| Formula | System | Method | Remark | Result |
|---|---|---|---|---|
| reaction of Mo(NH2)2F4 with NH3 to form Mo(NH2)3F3 and HF in the gas phase | - | ωB97X-D3(BJ) | - | reacting Mo-F bond length in reactant 1 1.87 Å; Mo–F Mayer bond order in the first reactant (reacting bond) 0.85; Hirshfeld partial charge on the Mo atom of the first reactant 1.01 e; length of the hydrogen–nitrogen bond that reacts in the second reactant 1.01 Å; second-reactant Mayer bond order for the H–N bond that undergoes reaction 1.00 |
| the first transition state in the aqueous cleavage of the B-O bond of B(OH)F-OSi(OH)3 (a cluster model of borosilicate glass) by H3PO4 with H3O⁺ | 3 further explicit waters, etchant at 1 mol/L, its parts already together, associative path; at this point: B-O forms | ωB97M-V/SMD//B3LYP-D4 | - | B(central)–O(leaving) Wiberg index 0.92; q_IAO(central B) 1.00 e; leaving O atom charge (IAO) -0.87 e; Wiberg bond index of the forming B–O bond 0.26 |
| monoclinic HfO2(001) hydroxylated to 7.6 bridged OH groups/nm² | surface Hf atom (bonded to 6 O, and to F of the adsorbate; 1.1 Å below the adsorbate-free surface's top heavy atom) beside intact adsorbed MoF6, 0.95 nm⁻² coverage | HSE06 ΔSCF on r2SCAN+rVV10 geometries | its lab check passed, but had no case like this; its calibration, in a metal, may not carry over; at best metastable, as a reacted form is lower; less sure for a transition metal in a compound | EB(Hf 4f7/2) (adsorbate-free surface E_vac = 0, calibrated to one experimental line) 21.89 eV |
| bare Mo(110) | O atom (bonded to C and Si) of intact adsorbed SiPh(OMe)3, coverage 0.65 per nm² | r2SCAN ΔSCF on r2SCAN+rVV10 geometries | not checked against measurements; the hole is probably overscreened in this small cell; a charge-transfer final state, so the main line may lie higher | core-level O 1s binding-energy shift (relative to O bonded to C and Si in gaseous SiPh(OMe)3, after adding the adsorbate-free surface's work function) 0.02 eV; final-state (screening) part of the O 1s shift (relative to O bonded to C and Si in gaseous SiPh(OMe)3, after adding the adsorbate-free surface's work function) -1.67 eV |
| Si(110) surface with each topmost Si atom bonded to one H atom | etch step (*Si)(*SiH)2SiH + Br(g) → (*Si)(*SiH)2Si• + HBr(g) (Br• taking H), 1.25 nm² supercell | rev-vdW-DF2//r2SCAN+rVV10 | not checked against measurements; without the halogen atom's spin-orbit coupling | overall reaction energy (isolated reactants to isolated products) -0.52 eV; reaction energy before product desorption (relative to isolated reactants) -0.89 eV |
| Sn replacing Al at the (211) twin in θ-phase CuAl2 | number of solute atoms per unit GB area = 1.36 nm⁻² | r2SCAN | may include another fault beside the boundary | minimum Sn-Cu distance 2.60 Å; minimum Sn-Al distance 2.81 Å; net atomic charge of the Sn solute from Bader analysis -0.44 e; extra boundary-normal displacement of the grains compared with the clean boundary (positive = expansion) 0.06 Å |
| rutile tin(IV) oxide | substitutional osmium impurity at the tin site (OsSn), net spin moment: 3 μB for charge +1, 2 μB for charge 0 | HISS | such values missed their lab check | vertical emission energy for radiative capture of an electron by the defect in charge state +1 0.64 eV; vertical electron photoionization energy of the defect in charge state 0 2.19 eV; Eem^vert (h⁺ capture, initial q = 0) 1.86 eV; vertical photoionization energy for hole emission from charge state +1 3.41 eV |
| diamond(111), with one H on each top C atom, after adsorbing 4.6 H per nm² | removal of one surface atom as CH2(g), surface unit cell of 0.88 nm² | RPBE//r2SCAN+rVV10 | not checked against measurements; a rebuilt layer, which a real surface needn't reach; an upper bound | removal energy at the easiest site found, with any ligands taken from the surface 4.81 eV |